DFT results

Y₄CGe₂ (I4/mmm, tetragonal)
functional: SevenNet-l3i5 (machine-learned potential)
formation energy: -0.68 eV per atom

Co₃Ni₂Cu (P4mm, tetragonal)
functional: PET-OMat-S (machine-learned potential)
formation energy: 0.05 eV per atom

Sn₈S₃Se₄Te (P4/mmm, tetragonal)
functional: GGA-PBEsol
formation energy: -0.41 eV per atom

Sc5Rh4Cu (P4/mmm)
functional: SevenNet-0 (machine-learned potential)
formation energy: -0.91 eV per atom

BaCrS₂ (P4/nmm, tetragonal)
functional: PET-OMat-S (machine-learned potential)
formation energy: -1.28 eV per atom

Ga₄Al₄Sb₅As₃ (P3m1, trigonal)
functional: r²SCAN
formation energy: -0.31 eV per atom

Sb₂Se (C2/m, monoclinic)
functional: MACE-MPA-0 (machine-learned potential)
remark: doubtful: it relaxed to a cell whose proportions differ from the given one's by over 8%
formation energy: -0.05 eV per atom

V₂Se₃Te (R3m, rhombohedral)
functional: rVV10
formation energy: -0.53 eV per atom

Nb3Ru4Cu (I4/mmm)
functional: GGA-PBEsol
formation energy: -0.21 eV per atom

Sn6Ge7Pb3 (Pm)
functional: TPSS
remark: doubtful: it includes the strain energy of another functional's geometry
formation energy: 0.18 eV per atom

ZnHgSSe (P2/m, monoclinic)
functional: LDA
remark: doubtful: it includes the strain energy of another functional's geometry
formation energy: -0.25 eV per atom

La₄Tl₂O (I4/mmm, tetragonal)
functional: r2SCAN+D3(BJ)-ATM
formation energy: -1.22 eV per atom